Crystal & Space group & Case & Theory & Remark & Result \\
\hline
CsPSSe$_2$ & Immm, No. 71 & under uniaxial strain of -0.8% in the [100] direction & r²SCAN & - & E$_{strain}$ 0.183 meV/atom; uniaxial stress σ (positive in tension) -0.219 GPa \\
NaAgF$_2$ & P2$_1$/m, No. 11 & uniaxially strained by +2% along [100], zero transverse strain & LDA & - & E$_{strain}$ 1.867 meV/atom; uniaxial stress σ (positive in tension) 2.377 GPa \\
In$_3$Ga$_5$Se$_5$S$_3$ & P3m1, No. 156 & biaxial ε$_∥$ = -0.75%, (0001) plane & LDA & - & E$_{strain}$ 0.913 meV/atom; average in-plane stress (tensile positive) -0.836 GPa \\
magnesium carbodiimide (MgCN$_2$) & R-3m, No. 166 & [11-20]–[1-100] shear strain: +1.5% & AM05 & - & E$_{strain}$ 0.397 meV/atom; shearing stress 0.758 GPa \\
zirconium(IV) selenide (ZrSe$_2$) & R-3m, No. 166 & biaxial ε$_∥$ = +0.75%, (0001) plane & rev-vdW-DF2 & - & E$_{strain}$ 1.051 meV/atom; average in-plane stress (tensile positive) 0.907 GPa \\
LaBiAl2O6 & R3 & +1% biaxial strain in the (0001) plane & r²SCAN & - & E$_{strain}$ 3.005 meV/atom; average in-plane stress (tensile positive) 4.300 GPa \\
Li$_2$RaGeSe$_4$ & I-42m, No. 121 & biaxial ε$_∥$ = -1.6%, (001) plane & r2SCAN+D3(BJ)-ATM & - & E$_{strain}$ 2.943 meV/atom; average in-plane stress (tensile positive) -1.116 GPa \\
CdI2-type silicon(IV) sulfide & P-3m1, No. 164 & under uniaxial strain of +1.5% in the [11-20] direction & PBEsol+D3 & - & E$_{strain}$ 2.162 meV/atom; uniaxial stress σ (positive in tension) 2.843 GPa \\
ordered Ga$_{0.5}$Al$_{0.5}$N & R3m, No. 160 & biaxial ε$_∥$ = +1%, (0001) plane & r²SCAN & - & E$_{strain}$ 3.165 meV/atom; average in-plane stress (tensile positive) 4.774 GPa \\
ScInN2 & P3m1 & -3% uniaxial strain along [1-100] & r²SCAN & - & E$_{strain}$ 6.090 meV/atom; uniaxial stress σ (positive in tension) -4.119 GPa \\
TiNbO$_4$ & I-4m2, No. 119 & under uniaxial strain of +2% in the [001] direction & SevenNet-0 (machine-learned potential) & - & E$_{strain}$ 1.273 meV/atom; uniaxial stress σ (positive in tension) 1.649 GPa \\
MgLaScCd & F-43m & +2% uniaxial strain along [100] & SevenNet-0 (machine-learned potential) & - & E$_{strain}$ 1.150 meV/atom; uniaxial stress σ (positive in tension) 0.691 GPa \\
In$_2$Al$_3$PAs$_4$ & I-4m2, No. 119 & [001]–[100] shear strain: +3.6% & PET-MAD-S 1.6 (machine-learned potential) & - & E$_{strain}$ 4.560 meV/atom; shearing stress 1.662 GPa \\
W$_2$GaC & R3m, No. 160 & biaxial ε$_∥$ = +2.4%, (0001) plane & PBEsol & doubtful & E$_{strain}$ 9.713 meV/atom \\
LiY$_2$AuO$_2$Te$_2$ & P-4m2, No. 115 & under uniaxial strain of +1.6% in the [100] direction & PET-OMat-S (machine-learned potential) & - & E$_{strain}$ 1.563 meV/atom; uniaxial stress σ (positive in tension) 1.584 GPa \\
AuIrS$_2$ & R-3m, No. 166 & under uniaxial strain of -2% in the [0001] direction & PBEsol & - & E$_{strain}$ 6.058 meV/atom; uniaxial stress σ (positive in tension) -5.113 GPa \\
CdSb2 & I4122 & -1.5% biaxial strain in the (110) plane & MACE-MPA-0 (machine-learned potential) & - & E$_{strain}$ 2.945 meV/atom; average in-plane stress (tensile positive) -0.952 GPa \\
ordered InTe$_{0.5}$S$_{0.5}$ & Pmn2$_1$, No. 31 & uniaxially strained by +2% along [001], zero transverse strain & LDA & doubtful: it relaxed to a cell whose proportions differ from the given one's by over 8% & E$_{strain}$ 3.904 meV/atom; uniaxial stress σ (positive in tension) 2.243 GPa \\
MgZn$_2$S$_3$ & I-4m2, No. 119 & [001]–[110] shear strain: +0.75% & PBEsol & - & E$_{strain}$ 0.126 meV/atom; shearing stress 0.266 GPa \\
Sn2Ge2Se3Te & Pm & +3% uniaxial strain along [010] & r2SCAN+rVV10 & - & E$_{strain}$ 3.576 meV/atom; uniaxial stress σ (positive in tension) 1.410 GPa \\
ordered Cd$_{0.4}$Hg$_{0.6}$Te & R3m, No. 160 & biaxial ε$_∥$ = -3%, (0001) plane & optB88-vdW & - & E$_{strain}$ 12.90 meV/atom; average in-plane stress (tensile positive) -1.906 GPa \\
NaCuC$_2$ & P4/mmm, No. 123 & under uniaxial strain of +0.5% in the [100] direction & mBEEF & - & E$_{strain}$ 0.052 meV/atom; uniaxial stress σ (positive in tension) 0.303 GPa \\
titanium(IV) oxide-II & Pbcn, No. 60 & under uniaxial strain of +1.2% in the [010] direction & Buckingham (force field) & - & E$_{strain}$ 0.984 meV/atom; uniaxial stress σ (positive in tension) 2.637 GPa \\
cubic Laves phase ZrCo$_2$ & - & under uniaxial strain of +0.8% in the [001] direction & EAM (force field) & - & E$_{strain}$ 0.368 meV/atom; uniaxial stress σ (positive in tension) 1.065 GPa \\